Computed values

Compound	Theory	Remark	Result
SrTi0.25Hf0.75O3/SrGe0.5Sn0.5O3 interface, (001) orientation, at the in-plane lattice constant of SrTi0.25Hf0.75O3	a dielectric-dependent hybrid + spin-orbit coupling	-	ΔE_v (SrTi0.25Hf0.75O3 relative to SrGe0.5Sn0.5O3) -0.023 eV; theoretical bandgap of SrTi0.25Hf0.75O3 4.862 eV; theoretical bandgap of SrGe0.5Sn0.5O3 3.211 eV
KSb0.75Ta0.25O3/PbGe0.75Ti0.25O3 interface, (001) orientation, at the in-plane lattice constant of LSAT	a dielectric-dependent hybrid + spin-orbit coupling	-	ΔE_v (KSb0.75Ta0.25O3 relative to PbGe0.75Ti0.25O3) -1.645 eV; theoretical bandgap of KSb0.75Ta0.25O3 3.871 eV; theoretical bandgap of PbGe0.75Ti0.25O3 2.773 eV
β-Al0.25In0.5Ga1.25O3/β-Al0.25In0.25Ga1.5O3 interface, (010) orientation, at the in-plane lattice constant of β-Al0.25In0.25Ga1.5O3	a dielectric-dependent hybrid + spin-orbit coupling	this method failed a lab check: barrier for holes	ΔE_v (β-Al0.25In0.5Ga1.25O3 relative to β-Al0.25In0.25Ga1.5O3) 0.111 eV
In0.0625Al0.3125Ga0.625N/Ga0.875Al0.125N interface, (0001) orientation, at the in-plane lattice constant of GaN	HSE06 + spin-orbit coupling	this method failed a lab check: barrier for holes	ΔE_v (In0.0625Al0.3125Ga0.625N relative to Ga0.875Al0.125N) 0.032 eV